Computed values

- germanium dangling bond with two Si back-bonds and one Ge back-bond near the SiO2/Si0.75Ge0.25(001) interface, Si0.75Ge0.25 relaxed, 0.9 Å into the Si0.75Ge0.25 from interface 1, total charge 0, reaction: Ge• + HCl → Ge-Cl + H: LC-ωPBE (remark: one path at one site in one model; the released atom ends up bonded, not free; an end point may not be fully relaxed; the path dips below its end; the products have a lower arrangement; not checked against measurements) energy of the final state relative to the neutral dangling bond alone and HCl in the gas 0.88 eV
- three-coordinated Si defect (2 × Si, 1 × O neighbors) near the interface of Si(001) with HfO2, 0.4 Å into the Si from interface 1, the upper (001) face of Si against HfO2, total charge 0, reaction: Si• + HCl → Si-Cl + H: r²SCAN+rVV10 (remark: one path at one site in one model; the released atom ends up bonded, not free; the path dips below its end; the products have a lower arrangement; not checked against measurements) energy of the final state relative to the neutral dangling bond alone and HCl in the gas -0.21 eV
- Si3≡Si• dangling bond near the Al2O3/Si(001) interface, 0.5 Å into the Si from interface 2, the lower (001) face of Si against Al2O3, total charge 0, reaction: among the atoms of Si• + HCl, a step that breaks O-H: r2SCAN (remark: one path at one site in one model; the path dips below its end; not checked against measurements) energy of the final state relative to the neutral dangling bond alone and HCl in the gas 0.28 eV